DFT results

At the r²SCAN ΔSCF level, Ca on Y's site next to a vacancy of O in cubic Y2O3 (space group Ia-3) (charge +1, on the Y site with 6 O at 2.28 Å, atom: Y with 5 O at 2.16 to 2.28 Å, 2.5 Å from the defect) (remark: such values missed their lab check, which had only other elements) shows an Y 3d core-level shift relative to the same site in the perfect crystal of 0.46 eV, an Y 3d BE shift referenced to the mean over Y sites in the pristine host of 0.44 eV, an Y 3d BE shift due to initial-state effects, relative to the same lattice site in the pristine bulk of 0.52 eV and a screening contribution to the Y 3d binding-energy shift with respect to the corresponding site in the pristine crystal of -0.06 eV.